Calculated properties

DFT (r2SCAN) run on CaLaMg4 (Imm2, #44) finished: λ_dip (reflectance) = 400 nm, reflectivity at the bottom of the spectral dip = 47 %
DFT (r2SCAN) run on Ti3NiIr2InAl2 (Amm2) finished: average volume per atom = 15.3 A^3/atom
r2SCAN+U run on CuSn(PO4)2 (P21/m) finished: average volume per atom = 11.9 A^3/atom
hybrid DFT (HSE06) run on CdIn2SnBr6 (P4mm, #99) finished: calculated band gap Eg = 1.66 eV
DFT (r2SCAN) run on Y4Au5In (P4/mmm) finished: density of states at the Fermi energy including spin-orbit interaction = 0.54 per eV per atom
DFT (r2SCAN) run on Pa2O4S (R-3m) finished: energy above the convex hull = 17 meV per atom, crystal binding energy relative to isolated atoms = 7.31 eV/atom, density ρ = 9.65 g/cc, formation energy with SOC = -3.467 eV/atom
r2SCAN+rVV10 run on CsH2ICl8 (P-1) finished: shortest H–Cl bond length = 1.30 Å, shortest I–Cl bond length = 2.48 Å, shortest Cs–Cl bond length = 3.59 Å
r2SCAN shifted to the HSE06 gap+SOC run on Cs2LiLaAt6 (Fm-3m, #225) finished: energy at which direct absorption first reaches 10 per micrometre = 3.33 eV, optical absorption coefficient for vertical transitions at a wavelength of 589 nm = 0.00 per μm, photovoltaic efficiency limit of a 0.5 μm film from direct optical transitions = 3.4 %